First-principles data

r2SCAN run on RbCd2F6 in P-31m finished: ΔEf = -2.26 eV atom⁻¹
r2SCAN run on La3Rh8Pd in R-3m finished: closest Rh–Rh contact distance = 2.62 Å, shortest Rh–Pd bond length = 2.77 Å, shortest La–Rh bond length = 3.06 Å
r²SCAN+rVV10 run on C22H12N4 in #2 finished: mh* (10° from b) = 14 mₑ, mh* (14° from a*) = 23 mₑ
r2SCAN run on HfZr2Ni2Pt2As4 in #6 finished: shortest Ni–As bond length = 2.36 Å, shortest Pt–As bond length = 2.46 Å, shortest Zr–As bond length = 2.63 Å, shortest Hf–Ni bond length = 2.75 Å
r²SCAN+rVV10 run on C13H9NO6 in #2 finished: avg. Bader charge (C) = 0.29 e, avg. Bader charge (H) = 0.17 e, avg. Bader charge (O) = -0.96 e, avg. Bader charge (N) = 0.36 e
r2SCAN run on ScRu5Ga4 in #123 finished: ωp = 5.84 eV, rms electron group velocity at EF = 4.48 ×10⁵ m/s, product of resistivity and mean free path = 7.80 ×10⁻¹⁶ Ω m², minimum unscreened plasma frequency = 4.74 eV, largest intraband plasma frequency = 6.32 eV, electrical resistivity times electron mean free path (ρ·λ) for transport along the best axis = 6.63 ×10⁻¹⁶ Ω m²
r2SCAN run on AcAgMo2O8 in #164 finished: ΔEf = -2.25 eV atom⁻¹
r2SCAN run on CaO (quicklime) in #194 finished: n-type DOS effective mass = 1.6 mₑ, conduction band effective density of states Nc at 300 K = 5.1e+19 cm^-3, energy offset of the second conduction band from the first = 0.00 eV, effective mass (holes) = 1.2 mₑ, hole density-of-states effective mass = 1.6 mₑ, Nv at 300 K = 5.1e+19 cm^-3
r²SCAN+rVV10 run on NaCaInBr6 in P-31c finished: Vzz at the Br nucleus = 23.7 ×10²¹ V/m², EFG asymmetry parameter η at the Br site = 0.61, absolute value of eQV_zz/h at the bromine nucleus = 177 MHz, max. NQR freq. (Br) = 93.8 MHz
r2SCAN run on VRhPt4 in #36 finished: Js = 0.007 T, spin polarization of the density of states at the Fermi level = 6 %
r²SCAN+rVV10 run on C30H26F8S2 in #2 finished: n-type DOS effective mass = 5.8 mₑ, conduction band effective density of states Nc at 300 K = 3.5e+20 cm^-3, energy offset of the second conduction band from the first = 1.25 eV, effective mass (holes) = 3.4 mₑ, hole density-of-states effective mass = 3.6 mₑ, Nv at 300 K = 1.7e+20 cm^-3
HSE06 run on Mg2ZnIrO6 in R3 finished: calculated band gap Eg = 1.86 eV
r2SCAN run on Na4Al3Ge3O12Cl sodalite finished: B0 = 56 GPa
r²SCAN+rVV10 run on LiMn3Se2S4 in #164 finished: Bader volume averaged over Li sites = 3.4 Å³, Bader volume averaged over Mn sites = 9.7 Å³, Bader volume averaged over Se sites = 25.5 Å³, Bader volume averaged over S sites = 24.1 Å³
r2SCAN run on MgPdCuIn in F-43m finished: calculated band gap Eg = 0.00 eV
r²SCAN+rVV10 run on MgPTe3 in R-3 finished: band-gap shift per unit pressure = 2.4 meV/GPa, calculated derivative of the band gap with respect to ln V = -0.05 eV, calculated volume deformation potential of the minimum direct band gap = -0.06 eV, hydrostatic bulk modulus = 21.2 GPa